Computed values

compound & case & theory & remark & result \\
\hline
bare Ru(0001) & reaction HfCp2Cl2 → C10H9Cl2Hf* + H* (by C-H scission; HfCp2Cl2 = dichlorobis(cyclopentadienyl)hafnium) at a full inhibitor layer of acetylacetone (enol) (bound by Hacac → C5H7O2* + ½ H2; 2.5 per nm²), less one molecule per cell,, 1.57 nm² cell, gas at 10 Pa & transition-state theory on rev-vdW-DF2//r2SCAN+rVV10 & not checked against measurements; with estimated vibrations & Arrhenius activation energy of the reaction from the adsorbed state (250 °C) 0.89 eV; log10 of the rate constant of the reaction from the adsorbed state in s⁻¹ (250 °C) 4.5; log10 of the reverse rate constant in s⁻¹ (250 °C) 10.1; log10 of the reaction probability per collision (250 °C) -4.6 \\
model SiOCH: methylated a-SiO$_{2}$, 2.8 Si-CH$_{3}$ nm⁻², 1.4 OH nm⁻² & reaction O-H* + Ru(acac)3 → O-Ru(acac)2* + Hacac (Ru(acac)3 = tris(acetylacetonato)ruthenium) at a full inhibitor layer of acetic acid (bound by AcOH + OH* → C2H3O2* + H2O; 0.7 per nm²), 1.45 nm² surface unit cell, gas-phase pressure of 10 Pa & transition-state theory on r2SCAN+rVV10 & not checked against measurements; crowded by its periodic images; one patch of a glass that a learned potential made; the slab may have a lower form; with estimated vibrations & Arrhenius activation energy of the reaction from the adsorbed state (250 °C) 2.34 eV; log10 of the prefactor of the reaction from the adsorbed state in s⁻¹ (250 °C) 10.5; log10 of the rate constant of the reaction from the adsorbed state in s⁻¹ (250 °C) -12.0 \\
amorphous Al2O3 with 7.2 OH per nm² & reaction C3H9OSi* + H2 → C3H10OSi + H* at a full inhibitor layer of hexamethyldisilazane (bound by SiMe3(NHSiMe3) + H* → SiC3H9* + SiC3H11N; 2.7 per nm²), 1.11 nm² cell, gas at 10 Pa & transition-state theory on HSE06-D3(BJ)//r2SCAN+rVV10 & r2SCAN+rVV10 missed its lab check on layers' densities and losses; one patch of a glass that a learned potential made; the slab has a lower form & Arrhenius activation energy of the reaction from the adsorbed state (250 °C) 1.58 eV; log10 of the rate constant of the reaction from the adsorbed state in s⁻¹ (250 °C) -4.8; log10 of the reverse rate constant in s⁻¹ (250 °C) 7.7; Arrhenius activation energy of desorption of the gaseous product (250 °C) 1.23 eV; log10 of the rate constant of desorption of the gaseous product in s⁻¹ (250 °C) 6.6; log10 of the reaction probability per collision (250 °C) -19.2 \\
a-HfO$_{2}$ slab with 6.7 surface OH per nm² & reaction [C5H9O2]* + Hf(NMe2)4 → NMe2* + [C5H9O2]Hf(NMe2)3* (Hf(NMe2)4 = tetrakis(dimethylamido)hafnium) at a full inhibitor layer of pivalic acid (bound by tBuCOOH + OH* → C5H9O2* + H2O; 3.3 per nm²), 1.19 nm² surface unit cell, gas-phase pressure of 10 Pa & transition-state theory on HSE06-D3(BJ)//r2SCAN+rVV10 & not checked against measurements; a higher saddle may lie on the way; an unconfirmed saddle; one patch of a glass that a learned potential made; with estimated vibrations & Arrhenius activation energy of the reaction from the adsorbed state (250 °C) 2.09 eV; log10 of the rate constant of the reaction from the adsorbed state in s⁻¹ (250 °C) -12.6; log10 of the forward rate per site in s⁻¹, ignoring the reverse reaction (250 °C) -22.3 \\
clean copper (111) surface & reaction HfCp(NMe2)3 → C11H22HfN3* + H* (by C-H scission; HfCp(NMe2)3 = (cyclopentadienyl)tris(dimethylamido)hafnium) at a full inhibitor layer of hexafluoroacetylacetone (enol) (bound by Hhfac → C5HO2F6* + ½ H2; 2.7 per nm²), 1.48 nm² surface unit cell, gas-phase pressure of 10 Pa & transition-state theory on r2SCAN+rVV10 & not checked against measurements; an unconfirmed saddle; the inhibitors move aside, over an unknown barrier; with estimated vibrations & Arrhenius activation energy of the reaction from the adsorbed state (250 °C) 1.12 eV; log10 of the prefactor of the reaction from the adsorbed state in s⁻¹ (250 °C) 12.7; log10 of the rate constant of the reaction from the adsorbed state in s⁻¹ (250 °C) 2.0; log10 of the reaction probability per collision (250 °C) -11.7 \\
clean molybdenum (110) surface & reaction InMe3 → InMe2* + Me* (InMe3 = trimethylindium) at a full inhibitor layer of butanethiol (bound by BuSH → C4H9S* + ½ H2; 5.9 per nm²), less one molecule per cell,, 1.54 nm² surface unit cell, gas-phase pressure of 10 Pa & transition-state theory on rev-vdW-DF2//r2SCAN+rVV10 & not checked against measurements; from a constrained structure, not a true saddle; the inhibitors move aside, over an unknown barrier; the top may be a constrained point on the way into the layer; with estimated vibrations & Arrhenius activation energy of the reaction from the adsorbed state (250 °C) 0.69 eV; log10 of the rate constant of the reaction from the adsorbed state in s⁻¹ (250 °C) 4.5; log10 of the reaction probability per collision (250 °C) -9.2 \\
clean tungsten (110) surface & reaction HfCp(NMe2)3 → C11H22HfN3* + H* (by C-H scission; HfCp(NMe2)3 = (cyclopentadienyl)tris(dimethylamido)hafnium) at a full inhibitor layer of methanesulfonic acid (bound by MeSO3H → CH3SO3* + ½ H2; 6.1 per nm²), less one molecule per cell,, 1.48 nm² surface unit cell, gas-phase pressure of 10 Pa & transition-state theory on optB88-vdW//r2SCAN+rVV10 & not checked against measurements; a lower path may exist; the inhibitors move aside, over an unknown barrier; with estimated vibrations & Arrhenius activation energy of the reaction from the adsorbed state (250 °C) 2.41 eV; log10 of the rate constant of the reaction from the adsorbed state in s⁻¹ (250 °C) -15.0; log10 of the reverse rate constant in s⁻¹ (250 °C) 9.6; log10 of the reaction probability per collision (250 °C) -25.2 \\
amorphous Si$_{3}$N$_{4}$ surface with 4.3 NH$_{2}$ nm⁻² and 4.3 NH nm⁻² & reaction N-H* + Hf(NMe2)4 → N-Hf(NMe2)3* + HNMe2 (Hf(NMe2)4 = tetrakis(dimethylamido)hafnium) at a full inhibitor layer of trichloro(propyl)silane (bound by Si(nPr)Cl3 + H* → SiC3H7Cl2* + HCl; 2.6 per nm²), 1.16 nm² surface unit cell, gas-phase pressure of 10 Pa & transition-state theory on rev-vdW-DF2//r2SCAN+rVV10 & not checked against measurements; an unconfirmed saddle; its edge-sharing tetrahedra may be unusually reactive; one patch of a glass that a learned potential made; the slab has a lower form; with estimated vibrations & Arrhenius activation energy of the reaction from the adsorbed state (250 °C) 2.50 eV; log10 of the rate constant of the reaction from the adsorbed state in s⁻¹ (250 °C) -15.5; log10 of the reverse rate constant in s⁻¹ (250 °C) 8.6; log10 of the reaction probability per collision (250 °C) -29.1 \\
bare TiN(100) & reaction acetone → C3H5O* + H* (by C-H scission, on the surface's metal atoms), 1.16 nm² cell, gas at 10 Pa & transition-state theory on r2SCAN+rVV10 & this method missed its lab check on sticking probabilities & Arrhenius activation energy of the reaction from the adsorbed state (250 °C) 1.03 eV; log10 of the prefactor of the reaction from the adsorbed state in s⁻¹ (250 °C) 14.2; log10 of the rate constant of the reaction from the adsorbed state in s⁻¹ (250 °C) 4.3; log10 of the reverse rate constant in s⁻¹ (250 °C) 3.3; log10 of the reaction probability per collision (250 °C) -2.3 \\